Computed values

We ran rev-vdW-DF2 on an ordered monolayer of the phosphonic acid C8H19O3P (R-PO(OH)2 → RPO3* + H2, R = octyl) on pristine (111) facet of Ni (areal density 3.21 nm⁻², 1-molecule supercell) (remark: not checked against measurements; uncertain by about 0.2 μB) and found that its change in spin moment of the ferromagnetic slab upon adsorption is 0.4 μB per molecule.